Simulation summary

1. Ti3Pd2PtGe2Si [Amm2], uniaxial strain ε = +3% along [001]: PET-OMat-S (machine-learned potential) strain energy per atom 6.406 meV per atom, σ_uniaxial (tensile > 0) 4.443 GPa
2. copper germanium selenide [Cc], shear strain of +1.2% between the [100] and [010] directions: r2SCAN strain energy per atom 0.337 meV per atom, stress in shear 0.415 GPa
3. Sn4Ge4SeSTe6 [Pm], -2% biaxial strain in the (001) plane: r2SCAN strain energy per atom 5.513 meV per atom, average in-plane stress (σ_xx + σ_yy)/2 (tensile > 0) -1.491 GPa
4. HfPtGe [Pnma], (010) plane strained biaxially by +0.5%: MACE-MPA-0 (machine-learned potential) strain energy per atom 0.704 meV per atom, average in-plane stress (σ_xx + σ_yy)/2 (tensile > 0) 1.303 GPa